Calculations on a (110) film of K2NiO2 (about 11 Å thick, with Co for the outermost Ni) with hybrid DFT (HSE06) yield a magnetic moment per atom of 0.50 μ_B/atom.
With N12, we obtain for tetragonal Fe8Ir (#139) a magnetic moment per atom of 2.25 μ_B/atom.
With PBEsol+SOC, we obtain for tetragonal UFe2P2 (#139) a magnetic moment per atom of 0.02 μ_B/atom.
Calculations on tetragonal V2CrCo (#123) with DFT (LDA) yield a magnetic moment per atom of 0.21 μ_B/atom.